| Formula | Space group | System | Theory | Remark | Result |
|---|---|---|---|---|---|
| Ni2Si | Pnma, No. 62 | interstitial boron atom (B_i), in 1 bar B2H6 + 1 bar H2, provided no compound precipitates | DFT-r2SCAN | not checked against measurements | log₁₀ solubility of B (B/host atomic ratio) at 100 °C -23.1; log₁₀ solubility of B (B/host atomic ratio) at 400 °C -10.6; log₁₀ solubility of B (B/host atomic ratio) at 800 °C -4.6 |
| Si_C defect near the SiO2/4H-SiC(11-20) interface after nitridation of the SiO2 | - | interface 2, 3.8 Å deep in SiC (4H polytype), site with Si coordination number 4 | DFT-HSE06 | one site in one model | total spin magnetisation in charge state +1 1 μB; d_min of the Si atom (bond to Si, q = +1) 2.169 Å; partial charge of the silicon atom from intrinsic atomic orbitals, charge state +1 -0.10 e; largest Hirshfeld-projected spin on any one atom, an Si atom, charge state +1 0.25 μB |
| gaseous Hf(NMe2)(OEt) | - | name: (dimethylamido)(ethoxo)hafnium | binary-encounter-Bethe (BEB) theory on G0W0 levels//ωB97X-D3(BJ) | not checked against measurements | peak electron-impact total ionization cross section (TICS) 22.5 Å²; position of the maximum in the electron ionisation cross-section 68 eV |
| Si | Fd-3m, No. 227 | gold replacing silicon at the Shockley partial of 90° character, Burgers vector 1/6⟨112⟩, line along ⟨110⟩, glide plane (111), core structure: glide set, with the single-period reconstruction, one defect per 15.4 Å of line | DFT-r2SCAN | this method missed its lab check | defect–dislocation binding energy for q = +1, positive for attraction 1.46 eV; defect–dislocation binding energy for q = -1, positive for attraction 1.60 eV |
| gas-phase reaction Ru(dmpd)2 + C6H5OH → Ru(OC6H5)(dmpd) + Hdmpd | - | second reactant: a molecular model of a phenolic hydroxyl; surface modeled: an oxidised carbon mask, or a resist; Hdmpd: 2,4-dimethyl-1,3-pentadiene, dmpd: 2,4-dimethylpentadienyl | ωB97X-D3(BJ) | - | ΔS of reaction at 1 bar and 298 K 66.2 J/(mol K); change in zero-point energy on reaction -7.5 kJ mol⁻¹ |
| a-InGaZnO (In:Ga:Zn = 1:3:6) | - | O atom (bonded to 1 Ga and 3 Zn; 3.65 Å from the defect) at interstitial H (charge +1; as a hydroxyl; nearest metals Ga at 2.4 Å, Ga at 2.5 Å, Zn at 2.8 Å, In at 3.4 Å and Zn at 3.5 Å) | DFT-r2SCAN | not checked against measurements; a learned potential made the glass; without the cell's charged background, about 0.2 eV higher per unit of positive charge; with the core hole its sign may differ | initial-state O 1s binding energy relative to the average for oxygen in the defect-free film 0.34 eV; change in the atom's initial-state O 1s binding energy on introducing the defect 0.03 eV |
| GaN | P63mc | interstitial H at the perfect basal screw dislocation, Burgers vector 1/3⟨11-20⟩, line along ⟨11-20⟩, core structure: shuffle set, in the middle of a six-membered ring, one defect per 12.7 Å of line | HSE06 on r2SCAN geometries | the same calculation in r2SCAN missed its lab check in Si | binding energy to the dislocation (positive = attractive) at a Fermi level 0.16 eV above the VBM 1.58 eV; binding energy to the dislocation (positive = attractive) at a Fermi level 2.98 eV above the VBM 2.27 eV |
| p(2×2)-O/Ir(111) (0.25 ML, fcc hollow) | - | Cl atom (in Cl4Ta; bonded to Ta, and to Ir of the surface; Cl-Ta 2.56 Å, Cl-surface Ir 2.40 Å; one of 2 alike) of reacted TaCl5 (split into Cl4Ta (on Ir and O) and Cl (on Ir)), surface concentration Γ = 0.98 nm⁻² | RPBE ΔSCF on r2SCAN+rVV10 geometries | not checked against measurements; other products may be lower | ΔE_B(Cl 2p3/2) + Φ(adsorbate-free surface), relative to the average over 5 Cl bonded to Ta in gaseous TaCl5 -2.26 eV |
| diffusion of the substitutional Ru–V_Al complex along the [1-10]-axis Σ3 (111) symmetric tilt grain boundary of IrAl (CsCl type) | - | - | DFT-PBEsol | not checked against measurements; not relaxed in its magnetic state | segregation energy of the defect from the IrAl lattice interior (negative = trapped at the boundary) 0.27 eV |
| amorphous Ga-Zn oxide (Ga:Zn = 1:5) | - | O atom (bonded to 1 Ga and 2 Zn; 3.24 Å from the defect) at an O vacancy holding one H (charge -1; as H on metal; the missing O was bonded to 4 Zn; nearest metals Zn at 1.6 Å, Zn at 1.7 Å, Zn at 1.7 Å, Zn at 2.2 Å and Zn at 3.5 Å) | HSE06 on r2SCAN geometries | such values missed their lab check; a learned potential made the glass; metals trap two of the electrons, and in HSE06 such forms are almost never as stable as charge +1 | C_Q (e²qQ/h) of ¹⁷O 4.97 MHz |
| clean (0001) surface of Co | - | reaction TiCl4 → TiCl3* + Cl* (dissociative adsorption), in-plane supercell area 0.84 nm² | r2SCAN+rVV10 | this method missed its lab check on barriers | ΔE‡ (from the adsorbed state) 0.19 eV; TS energy vs. separated reactants -2.50 eV; E_a,rev 0.18 eV |
| silicon vacancy near the interface of HfO2/SiO2 on the (001) surface of Si | - | site coordinated to 4 Si in the Si layer, 4.4 Å below its upper (001) interface with SiO2 (interface 1) | HISS | one site in one model; a metastable level in HSE06; a nearby site is lower; a lower state of another sort isn't counted; a broken-symmetry spin state; the same calculation in HSE06 missed its lab check | Fermi energy relative to the Si VBM at which charge states +1 and 0 are equally stable 0.18 eV |
| perovskite (SrTiO3)_8 containing 1 substitutional Pb at Sr positions | - | stress-free, space group R3, pseudocubic axes a ≤ b ≤ c, single domain at 0 K and fixed strain | DFT (LDA) | the same calculation in r2SCAN+rVV10 missed its lab check; a very soft mode makes the permittivity uncertain along one axis; the cell is polar, so this may be a frozen ferroelectric's response; omits the quantum motion that keeps real SrTiO3 non-polar | smallest principal component of the static permittivity tensor 250; intermediate principal component of the diagonalized static dielectric tensor 342; largest eigenvalue of the static dielectric tensor 342 |
| amorphous In-Ga mixed oxide with a molar In-to-Ga ratio of 2:1 | - | O atom (bonded to 3 In; 2.75 Å from the defect) at an O vacancy (charge +2; the missing O was bonded to 2 In and 2 Ga; nearest metals In at 2.1 Å, Ga at 2.2 Å, In at 2.2 Å, Ga at 2.5 Å and Ga at 3.7 Å) | DFT-r2SCAN | such values missed their lab check; a learned potential made the glass | C_Q (e²qQ/h) of ¹⁷O 4.66 MHz; EFG tensor asymmetry 0.28 |
| amorphous Ga-Zn oxide (Ga:Zn = 1:1) | - | Zn atom (bonded to 4 O; 2.94 Å from the defect) at interstitial H (charge +1; as a hydroxyl; nearest metals Ga at 2.4 Å, Ga at 2.5 Å, Ga at 2.6 Å, Zn at 2.9 Å and Zn at 3.1 Å) | LAK on r2SCAN geometries | such values missed their lab check; a learned potential made the glass; includes a lasting rearrangement of the glass | ⁶⁷Zn C_Q 13.6 MHz |
| a-Ta2O5 (4.7 OH/nm²) | - | C atom (in C12H29N3Ta; bonded to 2 H, N and C; one of 4 alike) of the adsorbed product of the step O-H* + Ta(NtBu)(NEt2)3 → O-Ta(NtBu)(NEt2)2* + HNEt2, surface concentration Γ = 0.79 nm⁻² | PBEsol ΔSCF on r2SCAN+rVV10 geometries | its lab check passed, but had no case like this; one small patch, and a learned potential made the glass; the surface is metastable, as it has a lower form; the product may have lower forms | C 1s binding energy (referenced to the vacuum level of the adsorbate-free surface, calibrated to one measured line) 289.48 eV |
| gaseous PH2(OMe) | - | name: methoxyphosphine | binary-encounter-Bethe (BEB) theory on G0W0 levels//ωB97X-D3(BJ) | this method missed its lab check | peak electron-impact total ionization cross section (TICS) 8.97 Å² |
| tetragonal rutile SnO2 | - | beryllium substituting for tin (Be_Sn) | DD-RSH-CAM | this charge state isn't settled | Δr(Be) from the lattice site, q = +1 1.08 Å; Be–O nearest-neighbour bond length for charge 0 1.58 Å; Δr(Be) from the lattice site, q = 0 1.02 Å |
| rutile TiO2 | P42/mnm, No. 136 | tantalum substituting for titanium (Ta_Ti), charge 0, spin 1/2, about C2v symmetry, nucleus: O with 3 Ti at 1.86 to 2.03 Å, 2.03 Å from the atom with the most spin, mean of 2 alike, the higher in isotropic coupling's size of 2 such | DD-PBE0 on HSE06 geometries | the defect's images may have set the spin's place | isotropic hyperfine interaction with the oxygen-17 nucleus 5.32 MHz; uniaxial hyperfine constant b of the oxygen-17 nucleus (A∥ = a + 2b) -2.43 MHz; Voronoi spin population of the atom 0.012 electrons |
| gaseous Si(CH2tBu)F3 | - | name: trifluoro(neopentyl)silane | G0W0@ωB97X-D3(BJ)//ωB97X-D3(BJ) | - | E_B of occupied level 7 (numbered from the HOMO, degenerate levels grouped) 15.3 eV; E_B of occupied level 8 (numbered from the HOMO, degenerate levels grouped) 15.5 eV; E_B of occupied level 9 (numbered from the HOMO, degenerate levels grouped) 15.7 eV; E_B of occupied level 10 (numbered from the HOMO, degenerate levels grouped) 15.7 eV; E_B of occupied level 11 (numbered from the HOMO, degenerate levels grouped) 16.2 eV; E_B of occupied level 12 (numbered from the HOMO, degenerate levels grouped) 16.3 eV |
| AlH(N(CH3)2) adsorbed on Al/Cu-terminated η2-CuAl(001) (axes b < c < a) | - | - | rev-vdW-DF2 | this method missed its lab check | E_f (vs. Al(s), CH4(g), NH3(g), H2(g)) 0.17 eV |
| vacancy on the Ga site near the interface of Si3N4 on both polar surfaces of Al0.25Ga0.75N | - | distance into Al0.25Ga0.75N from interface 1 of 3.2 Å, interface 1 being the metal-polar (0001) face of Al0.25Ga0.75N against Si3N4, neighbours 4 N | DFT-HSE06 | one site in one model | total spin magnetisation in charge state -1 2 μB; closest N–N distance across the vacancy at charge -1 3.46 Å; largest Hirshfeld-projected spin on any one atom, an N atom, charge state -1 0.74 μB |
| GaAs (F-43m) with F on 6.25% of the As sites (1.4×10²¹ cm⁻³) | - | periodic array of neutral dopants, at the undoped r2SCAN lattice, site symmetry mm2, no spin-orbit coupling | DFT-r2SCAN | not checked against measurements; the host is distorted throughout the cell | doping shift ΔE_v of the lowest-energy component of the split VB edge -0.299 eV; share of the valence-band-edge spectral weight in the lowest split level 47 %; energy shift upon doping of the second-lowest component of the split valence band maximum 0.012 eV; SW of the 2nd-lowest VBM sublevel 27 % |
| amorphous InGaZnO4 | - | reaction Zn-O + HCl → Zn-Cl + H-O of one molecule with one Zn-O bond, at one 2.01 Å bond picked as typical, with the attacked Zn bonded to 4 O, and the leaving O to 2 Zn and 2 In at angles of 107°, 118° and 127° to the bond, before the molecule comes | r2SCAN+rVV10 | a learned potential made the glass | net charge on the attacked Zn by Bader partitioning 1.27 e; q_Bader(leaving O) -1.28 e |
| gaseous NH2F | - | name: fluoroamine | binary-encounter-Bethe (BEB) theory on G0W0 levels//ωB97X-D3(BJ) | this method missed its lab check | peak electron-impact total ionization cross section (TICS) 3.88 Å² |
| Hacac(enol)/clean NiO(100) adsorption system | - | intact molecule, surface coverage 0.73 nm^-2 | HSE06-D3//r2SCAN+rVV10 | not checked against measurements; no Hubbard U | binding energy to the surface (negative if bound) -1.08 eV |
| gas-phase ligand exchange between WH2Cl4 and SiH4 to form WH3Cl3 and SiH3Cl | - | - | PW6B95-D3(BJ)//ωB97X-D3(BJ) | not checked against measurements; a lower saddle may exist | ΔH‡ (298 K, singlet path, vs. separated reactants) 21.0 kJ mol⁻¹ |
| gas-phase dissociative ionization e⁻ + ZrCl3(dmae) → ZrCl3⁺ + dmae + 2 e⁻ | - | dmae: 2-dimethylaminoethoxo | PBE0-D3(BJ)//ωB97X-D3(BJ) | not checked against measurements | thermodynamic threshold (T = 0 K) 13.14 eV |
| HfSiO4 | I41/amd | vacancy of O next to interstitial H, charge +1, atom: O with 1 Si at 1.61 Å and 2 Hf at 2.19 to 2.23 Å, 2.4 Å from the defect | DFT-r2SCAN | the H fills the vacancy | ground-state q_Bader(O) -1.50 e; change in O Bader charge relative to the perfect crystal -0.02 e |
| fluorinated bixbyite In2O3(111), with 3.4 F per nm² | - | reaction In(OH)* + F* + H2O(g) → In(OH)2* + HF(g) at a top In atom (originally bonded to 3 O and 3 F), 1.78 nm² cell | RPBE//r2SCAN+rVV10 | not checked against measurements | reaction energy for uptake of the ligand 0.28 eV |
| bare m-HfO2(001) surface | - | C atom (bonded to 2 H, C and Ga, and to Hf of the surface) of intact adsorbed GaEt3, surface concentration Γ = 0.95 nm⁻² | PBEsol ΔSCF on r2SCAN+rVV10 geometries | its lab check passed, but had no case like this; the surface is metastable, as it has a lower form | C 1s binding energy (referenced to the vacuum level of the adsorbate-free surface, calibrated to one measured line) 289.37 eV |
| amorphous In-Zn mixed oxide with a molar In-to-Zn ratio of 2:1 | - | O atom (bonded to 2 In and 2 Zn; 3.22 Å from the defect) at an O vacancy (charge +2; the missing O was bonded to 2 In and 1 Zn; nearest metals In at 2.1 Å, Zn at 2.4 Å, In at 3.0 Å, Zn at 3.0 Å and In at 3.2 Å) | LAK on r2SCAN geometries | such values missed their lab check; a learned potential made the glass; includes a lasting rearrangement of the glass; the sign means little, as η is near 1 | C_Q (e²qQ/h) of ¹⁷O -1.54 MHz |